Task: estimate the PBEsol result for Ti2Pd3Pt3 (P63/mmc).
Answer: resistivity ρ at 300 K 24 uOhm cm